r²SCAN+rVV10 run on one Ru atom adsorbed on the Mo(110) slab with an applied equibiaxial tensile strain of 3% (remark: this method missed its lab check on metal adatoms) finished: adsorption energy from the free atom (negative if bound) = -6.275 eV
RPBE run on single copper adatom on two pseudomorphic layers of Co on Cu(111) (remark: the same calculation in r2SCAN+rVV10 missed its lab check on metal adatoms; the added element's arrangement is assumed) finished: adsorption energy from the free atom (negative if bound) = -2.555 eV
r²SCAN+rVV10 run on single Ru adatom on the W_0.75In_0.25 top layer of W(110) (remark: this method missed its lab check on metal adatoms; the added element's arrangement is assumed) finished: adsorption energy from the free atom (negative if bound) = -6.066 eV
HSE06+D3(BJ)//r²SCAN+rVV10 run on single W adatom on diamond(111), with one H on each top C atom (remark: the same calculation in r2SCAN+rVV10 missed its lab check on metal adatoms; a lower site between the capping atoms may have been missed) finished: adsorption energy from the free atom (negative if bound) = -0.535 eV
PBEsol run on Ru self-adatom on Ru(0001) in the presence of 0.25 ML O (remark: the same calculation in r2SCAN+rVV10 missed its lab check on metal adatoms; the adatom is metastable, as it's lower once it enters or rearranges the surface; the added element's arrangement is assumed) finished: adsorption energy from the free atom (negative if bound) = -5.487 eV
r²SCAN+rVV10 run on a single F adatom on bare Si(100), with buckled dimers (p(2×2)) (remark: not checked against measurements) finished: adsorption energy from the free atom (negative if bound) = -5.650 eV
PBEsol run on lone Cu adatom on 3% biaxially compressed Ta(110) (remark: the same calculation in r2SCAN+rVV10 missed its lab check on metal adatoms) finished: adsorption energy from the free atom (negative if bound) = -4.019 eV
RPBE run on lone iron adatom on Fe(100) (remark: the same calculation in r2SCAN+rVV10 missed its lab check on metal adatoms) finished: adsorption energy from the free atom (negative if bound) = -3.780 eV
RPBE run on Ti/W2N(001) (single adatom, clean surface, tetragonal β-Mo2N structure type) (remark: the same calculation in r2SCAN+rVV10 missed its lab check on metal adatoms; the adatom is metastable, as it's lower once it enters or rearranges the surface; the surface is metastable, as it has a lower form) finished: adsorption energy from the free atom (negative if bound) = -4.369 eV
PBEsol run on isolated Au atom on a single WSe2 layer (remark: the same calculation in r2SCAN+rVV10 missed its lab check on metal adatoms) finished: adsorption energy from the free atom (negative if bound) = -1.014 eV
RPBE run on a single Cu adatom on Co(0001) with Zn in a quarter of its top layer (remark: the same calculation in r2SCAN+rVV10 missed its lab check on metal adatoms; the added element's arrangement is assumed) finished: adsorption energy from the free atom (negative if bound) = -2.556 eV
PBEsol run on isolated P atom on a single MoS2 layer (remark: not checked against measurements) finished: adsorption energy from the free atom (negative if bound) = -1.030 eV
RPBE run on adsorbed Cu monomer on the clean (001) surface of beta-Mo2N (remark: the same calculation in r2SCAN+rVV10 missed its lab check on metal adatoms) finished: adsorption energy from the free atom (negative if bound) = -2.631 eV
r²SCAN+rVV10 run on one adsorbed Mo atom on an Ti(0001) substrate (remark: this method missed its lab check on metal adatoms; functionals disagree on its spin) finished: adsorption energy from the free atom (negative if bound) = -4.050 eV
r²SCAN+rVV10 run on single Rh adatom on Rh(111) with 25% of the surface-layer atoms replaced by Pt (remark: this method missed its lab check on metal adatoms; functionals disagree on its spin; the slab's magnetism may be an artefact; the added element's arrangement is assumed) finished: adsorption energy from the free atom (negative if bound) = -4.095 eV
rev-vdW-DF2 run on N monomer on bare GaN(10-10) (remark: not checked against measurements; the adatom is metastable, as it's lower once it enters or rearranges the surface) finished: adsorption energy from the free atom (negative if bound) = -2.851 eV
PBEsol run on single Ir atom adsorbed on a pseudomorphic Ru single layer on Ir(111) (remark: the same calculation in r2SCAN+rVV10 missed its lab check on metal adatoms; the added element's arrangement is assumed) finished: adsorption energy from the free atom (negative if bound) = -7.242 eV
rev-vdW-DF2 run on single Mo atom adsorbed on monolayer 1T-SnS2 (remark: the same calculation in r2SCAN+rVV10 missed its lab check on metal adatoms; functionals disagree on its spin) finished: adsorption energy from the free atom (negative if bound) = -4.889 eV
RPBE run on isolated Cu atom adsorbed on the bare Ta termination of θ-TaN(0001) (remark: the same calculation in r2SCAN+rVV10 missed its lab check on metal adatoms) finished: adsorption energy from the free atom (negative if bound) = -3.299 eV